Calculated properties

Rh2Y6Te3S (C2/m, No. 12) by r²SCAN+rVV10 → ratio of absorption cross-section to particle volume for a small sphere suspended in water at wavelengths of 400 to 700 nm 11 μm²/μm³, ratio of absorption cross-section to particle volume for a small sphere suspended in water at wavelengths of 700 to 1350 nm 12 μm²/μm³
Ga3AuAg4Sr2 (P-4m2, No. 115) by r2SCAN → ratio of absorption cross-section to particle volume for a small sphere suspended in water at wavelengths of 400 to 700 nm 32 μm²/μm³, ratio of absorption cross-section to particle volume for a small sphere suspended in water at wavelengths of 700 to 1350 nm 3.5 μm²/μm³
Co3Mg3Si8 (F-43m, No. 216) by r2SCAN → ratio of absorption cross-section to particle volume for a small sphere suspended in water at wavelengths of 400 to 700 nm 9.2 μm²/μm³, ratio of absorption cross-section to particle volume for a small sphere suspended in water at wavelengths of 700 to 1350 nm 3.6 μm²/μm³
GaCuRhMg3Y3 (P-6, No. 174) by r2SCAN → ratio of absorption cross-section to particle volume for a small sphere suspended in water at wavelengths of 400 to 700 nm 20 μm²/μm³, ratio of absorption cross-section to particle volume for a small sphere suspended in water at wavelengths of 700 to 1350 nm 5.3 μm²/μm³